Rb2KInI2Br2 (P2/m)
functional: r²SCAN
remark: doubtful
reciprocal of the direction-averaged inverse hole effective mass: 1.421 mₑ

NaBeAs (P4/nmm)
functional: rSCAN
reciprocal of the direction-averaged inverse hole effective mass: 0.303 mₑ

Cu2HgSiSTeSe2 (Cm)
functional: r²SCAN
reciprocal of the direction-averaged inverse hole effective mass: 0.158 mₑ
maximum phonon frequency at Γ (simulation cell): 454.7 cm^-1
mixing enthalpy with respect to Cm Cu2HgSiSSe3 and Cm Cu2HgSiSTe3: 6.056 meV/atom

K2PbHgCl6 (R3)
functional: r²SCAN
reciprocal of the direction-averaged inverse hole effective mass: 0.763 mₑ